single gas-phase pair of neutral Na and Cd atoms, lowest electronic state found, positive when Cd carries the partial positive charge by scalar-relativistic r2SCAN -> dipole moment at a separation of 1.1 Å -2.96 D, dipole moment at a separation of 1.2 Å -3.22 D, dipole moment at a separation of 1.3 Å -3.32 D, dipole moment at a separation of 1.4 Å -3.41 D, dipole moment at a separation of 1.5 Å -3.50 D, dipole moment at a separation of 1.6 Å 0.42 D
α-cristobalite SiO2(101) with 4.9 F per nm², after adsorbing 2.5 HF per nm², 1.63 nm² cell by RPBE//r2SCAN+rVV10 (remark: a rebuilt layer, which a real surface needn't reach) -> E_vac(modified) − E_vac(unmodified), each relative to the potential deep in the slab 0.12 eV
CaF2 (space group Fm-3m), W on Ca's site by r2SCAN with HSE06 band edges -> 0–0 transition energy for hole capture starting from charge state +1 5.62 eV, Franck–Condon shift for hole capture at charge +1 2.73 eV, mean phonon energy Eph for capture of a hole by the +1 charge state 37 meV, lower bound to the Huang-Rhys S factor for hole capture at a centre in charge state +1 72.7, classical energy barrier for hole capture by multiphonon emission at charge +1 0.77 eV, FWHM at 300 K of the luminescence from hole capture by a centre of charge +1 0.96 eV
beta-Si3N4 (space group P6_3/m, hexagonal), Sb_Si defect, total magnetization (μB): 0 for q = +1, 1 for q = 0 by DD-r2SCAN (remark: one charge is never the lowest (negative U); such values missed their lab check) -> 0 K emission peak width (FWHM) for capture of a CBM electron by the +1 charge state 0.55 eV, FWHM at 0 K of the luminescence from hole capture by a centre of charge 0 0.62 eV
gas-phase reaction TaF4(OEt) → TaF3(OEt) + F by PBE0-D3(BJ) -> reactant Ta-F distance to the leaving group 1.890 Å, sum of Wiberg-Mayer bond orders to the leaving ligand 0.76, relaxed force constant (1/compliance constant) of the scissile bond 405 N/m, Bader fragment charge of the leaving ligand before dissociation -0.69 e, De to unrelaxed fragments 687 kJ/mol
gaseous CH3CCH by PBE0-D3(BJ) -> permanent dipole moment 0.85 D, HOMO energy -7.73 eV, calculated HOMO-LUMO gap (E_LUMO − E_HOMO) 7.61 eV, ZPVE 146.5 kJ/mol, standard absolute entropy, 298 K 247 J/(mol K)
H elimination from adsorbed cyclo[CH(SiH2)CHCHCHCH] to adsorbed cyclo[CH(SiH)CHCHCHCH] plus adsorbed H on the Si-terminated NbSi2(10-12) surface by rev-vdW-DF2 -> d(Si–H) at the transition state for the bond being cleaved 2.08 Å, magnitude of the TS imaginary frequency with the slab atoms held fixed 541 cm⁻¹, Bader charge on the adsorbate in the transition state (net) -1.66 e, ZPE(TS) − ZPE(reactant state) -0.10 eV
PtSi (space group Pnma, orthorhombic), slip by [010] on (001), spacing of the two atomic layers either side of the cut: 0.98 Å, lattice constants in the order b < a < c by PBEsol on r2SCAN geometries (remark: not checked against measurements) -> γus (normal relaxation only) 1603 mJ/m²
fluorinated α-Al2O3(0001), with 15.3 bridging F per nm², etch step *AlF3 + HCl(g) → *AlF3-Cl + H (on 1 O) (HCl splitting its H-Cl bond), 1.37 nm² supercell by HSE06-D3(BJ)//r2SCAN+rVV10 (remark: not checked against measurements; a lower path may exist; a surface atom is also pulled from its site; the reacting atom has left the lattice) -> reverse reaction barrier 3.83 eV
HfO2/SiO2 on Si(110), Si atom (bonded to 4 Si at 2.35 to 2.38 Å; 2.6 Å into the Si from the Si/SiO2 interface at the channel's lower face) in a stack by PBEsol ΔSCF on HSE06 geometries (remark: atoms' shifts narrowly missed their lab check; one small model of the interface; the frozen core made Si's shifts 12% too large in test molecules) -> EB − ⟨EB⟩ for Si 2p (average taken inside the Si layer) 0.00 eV, initial-state ΔBE(Si 2p) vs. mean line in the Si interior -0.06 eV, final-state term of ΔEB(Si 2p) relative to the mean line in the Si interior 0.06 eV
gas-phase reaction AlMe3(CO) → AlMe3 + CO by a collision-limit estimate on r2SCAN-D4//PBE0-D3(BJ) (remark: not checked against measurements) -> log10 k∞ (s⁻¹), upper bound, 200 °C 12.9
F⁻ pathway for Si–N cleavage of the SiO_xN_y model cluster Si(NHSiH3)(OSiH3)(OH)-NHSiH3 in water, with 3 extra explicit water molecules and 1 M etchant, via an associative route by ωB97M-V/SMD//B3LYP-D4 (remark: this method missed its lab check) -> Gibbs energy change ΔG for forming the prereaction complex from the separated reactants at 25 °C 24.5 kJ/mol, ΔG_TS1 relative to the sum of the isolated reactants (Si–F bond making, T = 25 °C) 40.8 kJ/mol, Gibbs energy change from the separated reactants to the first intermediate (adduct) at 25 °C 19.5 kJ/mol, free energy of the hydrogen-transfer transition state TS2 with respect to the isolated reactants at 25 °C 67.2 kJ/mol, ΔG(separated reactants → adduct Int2) at 25 °C 61.2 kJ/mol, Gibbs energy of the third activated complex (breaking of the Si-N bond and transfer of H) minus that of the separated reactants at 25 °C 61.5 kJ/mol